Computed values

| crystal | system | functional | remark | result |
|---|---|---|---|---|
| BH3 on 1 ML H-capped Si(111) (one H atop each top Si) | molecularly adsorbed at 0.87 per nm² | r2SCAN+rVV10 | - | shortest bond from adsorbate B to surface Si 2.22 Å; shortest bond from adsorbate B to surface H 1.29 Å; largest change in B-H bond length on adsorption 0.031 Å |
| BBB adsorbed on the Si-terminated CoSi2(111) surface | - | rev-vdW-DF2 | a pose that displaces a surface atom is lower | shortest bond from adsorbate B to surface Si 1.98 Å; shortest bond from adsorbate B to surface Co 2.04 Å; longest B-B bond length within the adsorbate 1.68 Å |
| BBB adsorbed on the Si-terminated NbSi2(10-12) surface | - | rev-vdW-DF2 | the surface itself rearranges | shortest bond from adsorbate B to surface Si 2.01 Å; shortest bond from adsorbate B to surface Nb 2.26 Å; longest B-B bond length within the adsorbate 1.78 Å |
| BH3 adsorbed on bare TiSi2(001), Strukturbericht type C54 | molecularly adsorbed at 0.64 per nm² | RPBE | the thin slab distorts; the surface is metastable, as it has a lower form; a bond of the surface opens | shortest bond from adsorbate B to surface Si 2.03 Å |